Simulation summary

Task: estimate the PBEsol ΔSCF on r2SCAN+rVV10 geometries result for a C atom (in C9H21HfO3; bonded to H, O and 2 C; one of 3 alike) of the adsorbed product of the step O-H* + Hf(OiPr)4 → O-Hf(OiPr)3* + iPrOH on α-cristobalite SiO2(101) surface with 4.9 single silanol groups per nm² (θ = 0.61 nm⁻²) (remark: its lab check passed, but had no case like this; the product may have lower forms).
Answer: core-level C 1s binding energy (from the vacuum level of the adsorbate-free surface, calibrated to one measured line) 291.90 eV